First-principles data

Within LDA, wurtzite AlN alloyed with Sc at 8.33% of the cation sites ((0001)-oriented film at 0% epitaxial strain, biaxial, one Al44Sc4N48 special quasirandom structure, uniform switching through the hexagonal layered (h-BN-type) phase) is found to have a spontaneous polarization (half the charge switched along c) of 130.1 μC/cm². Sr-for-Al substitution at the (11-20) 180° domain wall of wurtzite-structure AlN (IDB in the armchair configuration, defect charge q = -1, DW area of 107 Å² per defect) was studied in r2SCAN+rVV10, where its shortest bond of Sr (at its best place at the wall) equals 2.30 Å, its Bader charge of Sr (at its best place at the wall) equals 1.39 e, its shortest bond of Sr (in its preferred domain) equals 2.30 Å and its Bader charge of Sr (in its preferred domain) equals 1.39 e. Within CCSD(T)//ωB97X-D3(BJ), the gas-phase EI fragmentation BHI + e⁻ → [BH]⁺ + I + 2e⁻ (remark: not checked against measurements) is found to have a thermochemical threshold energy at 0 K of 12.44 eV. Within r2SCAN+rVV10, the etch step (*O)3SiF + HF(g) + iPrOH(g) → (*O)2SiF2 + *OH + CH3(CH(CH3)(OH))(g) (HF breaking the Si-O back bond, with iPrOH as the proton's relay) on hydroxylated α-cristobalite SiO2(101) (4.9 OH/nm², single silanols) (in-plane cell area of 1.63 nm²) (remark: not checked against measurements) is found to have a co-adsorption energy of both molecules before reaction (negative if bound) of -1.51 eV, a reaction energy (from the separated reactants to the separated products) of 0.05 eV, a reaction energy (from the separated reactants to the separated products, at the best site found) of -0.45 eV and a reaction energy (from the separated reactants to the adsorbed products, before desorption) of -0.72 eV. A C atom (bonded to 3 H and C; C-C 1.50 Å) of intact adsorbed acetylacetone (enol) on clean Rh(111) surface (adsorbate coverage of 1.01 per nm²) was studied in PBEsol ΔSCF on r2SCAN+rVV10 geometries (remark: its lab check passed, but had no case like this), where its core-level C 1s binding energy (from the Fermi level, calibrated to one measured line) equals 284.40 eV. Within r2SCAN, Sc solute at the Σ9(221)[1-10] STGB in fcc Cu (substitutional at a Cu site 1.6 Å from the GB plane, one solute per 0.77 nm²) (remark: this method missed its lab check) is found to have a segregation energy from a substitutional site in bulk Cu (negative if bound) of -0.28 eV. bare GaAs(110) was studied in HSE06//r2SCAN+rVV10 (remark: a thin slab's edges, which may be those of its other face), where its valence band maximum relative to the vacuum level equals -5.33 eV and its conduction band minimum relative to the vacuum level equals -4.00 eV. Within HSE06 on r2SCAN geometries, an In atom (with a share of the trapped electrons; neighbours O at 2.25, 2.25, 2.30 and 2.39 Å; nearest metal In at 3.01 Å; 3.86 Å from the defect) at interstitial H (charge -1; as a hydroxyl; nearest metals Ga at 2.5 Å, Zn at 2.7 Å, In at 2.7 Å, Zn at 3.1 Å and In at 3.2 Å) in amorphous In-Ga-Zn oxide (In:Ga:Zn = 4:1:1) (remark: such values missed their lab check, which had only other elements; a learned potential made the glass; it may ionize in a larger cell; metals trap two of the electrons, and in HSE06 such forms are almost never as stable as charge +1) is found to have a quadrupole coupling C_Q of ¹¹⁵In of 185 MHz and a field-gradient asymmetry η of 0.82. Within r2SCAN, a Ga atom (bonded to 5 O; 3.71 Å from the defect) at interstitial H (charge +1; as a hydroxyl; nearest metals In at 2.6 Å, Zn at 2.6 Å, Ga at 2.7 Å, In at 2.8 Å and Zn at 2.8 Å) in InGaZnO4 in a low-density amorphous state at 5.24 g/cm³ (remark: such values missed their lab check; a learned potential made the glass) is found to have a quadrupole coupling C_Q of ⁷¹Ga of 9.6 MHz and a field-gradient asymmetry η of 0.82. Within HSE06+rVV10 on r2SCAN+rVV10 geometries, an isolated Al atom on unsupported graphene with a divacancy whose rim has 4 C sites occupied by N (remark: the same calculation in r2SCAN+rVV10 missed its lab check) is found to have a binding energy (at its deepest site, against the free atom, positive if bound) of 8.02 eV and an energy relative to an adatom on the pristine sheet (at its deepest site) of -6.88 eV. arsenic substituted for silicon at the (101) twin boundary in MnP-structured NiSi (one segregated atom for every 1.01 nm² of boundary) was studied in PBEsol (remark: not checked against measurements; the fracture surfaces are metastable), where its Rice-Wang change in the work of separation per solute atom (negative if embrittling) (solute left where the cleavage finds it) equals -0.96 eV. Within r2SCAN+rVV10, the reaction HF(g) → HF(surface, split or whole) on rearranged configuration of a-Ta2O5 with surface OH after HF adsorption at 1.6 molecules/nm² (cell area 1.27 nm²) (remark: not checked against measurements; one patch of a glass that a learned potential made) is found to have a mean reaction energy (from zero up to this coverage) of -1.44 eV and a mean reaction energy (from 0.8 per nm² up to this coverage) of -1.51 eV. The reaction O-H* + SiHCl3 → O-SiCl3* + H2 on amorphous Al2O3 with 7.2 OH/nm² (10 Pa gas pressure, 1.11 nm² cell) was studied in transition-state theory on rev-vdW-DF2//r2SCAN+rVV10 (remark: this method missed its lab check on sticking probabilities; a higher saddle may lie on the way; includes a surface proton's move; one patch of a glass that a learned potential made; other bonds change too; the slab has a lower form; with estimated vibrations), where its log10 of the rate constant of the reaction from the adsorbed state in s⁻¹ (250 °C) equals 7.8. A B atom (in B2H5; bonded to 3 H and B, and to N of the surface; one of 2 alike) of the adsorbed product of the step N-H* + B2H6 → N-B2H5* + H2 on β-Si3N4(0001) with 6.0 NH2 and 6.0 NH per nm² (coverage 0.67 per nm²) was studied in r2SCAN+rVV10 (remark: the product may have lower forms), where its shortest bond length B-H equals 1.20 Å, its longest bond length B-H equals 1.34 Å, its bond length B-B equals 1.87 Å, its bond length B-N (to the surface) equals 1.55 Å and its height above the adsorbate-free surface's top heavy atom equals 1.3 Å. antipolar Pbca-Hf0.5Zr0.5O2 with 6.25% of the host cations replaced by gallium and 6.25% by tantalum (fully relaxed, single Hf14Zr14Ga2Ta2O64 SQS) was studied in r2SCAN+rVV10, where its mean Bader charge of Ga equals 2.02 e, its mean Bader charge of Hf equals 2.73 e, its mean Bader charge of Zr equals 2.69 e, its mean Bader charge of Ta equals 3.04 e and its mean Bader charge of O equals -1.34 e. Within PBEsol on HSE06 geometries, a Si vacancy (charge 0; 8.8 Å into the Si from the interface; nearest its centre are Si at 2.0 Å, Si at 2.0 Å and Si at 2.0 Å) in a stack of atomistic model 3 of SiO2 on the (001) surface of silicon (remark: atoms' shifts narrowly missed their lab check; one small model of the interface) is found to have an initial-state Si 2p binding-energy shift caused by the defect (one atom 3.9 Å from the defect's centre) of -0.05 eV and an initial-state Si 2p binding-energy shift caused by the defect (one atom 4.3 Å from the defect's centre) of -0.03 eV.